Simulation summary

According to hybrid DFT (HSE06), interstitial O in amorphous In-Ga-Zn oxide (In:Ga:Zn = 1:4:1) (at a site where it rests at charge 0 as a peroxide ion, with O bonded to Ga at 2.06 Å, In at 2.26 Å, Zn at 2.29 Å, and O bonded to Ga at 1.97 Å, In at 2.17 Å, Fermi level at the conduction band minimum, against ½O2) (remark: a learned potential made the glass; not checked against measurements, and a related check on crystals missed; one site in one model) has a formation energy of the defect in the 0 charge state of 1.14 eV and a formation energy of the defect in the -2 charge state of -1.12 eV. At the RPBE//rev-vdW-DF2 level, Ti(C₆H₆) adsorbed on the N/Ti-terminated TiN(100) surface (remark: the same calculation in rev-vdW-DF2 missed its lab check) shows a formation energy w.r.t. Ti(s) + CH₄(g) + H₂(g) of 7.86 eV. At the rev-vdW-DF2 level, CH₃CHCH adsorbed on the Al-terminated (110) surface of γ-TiAl (remark: this method missed its lab check) shows a ΔEf [CH₄(g)/H₂(g) reference] of 2.42 eV. At the r2SCAN+rVV10//rev-vdW-DF2 level, CC(CF₃)O_ads on iridium (211) (remark: the same calculation in rev-vdW-DF2 missed its lab check) shows a formation energy relative to CH₄(g), H₂O(g), HF(g) and H₂(g) of 4.80 eV.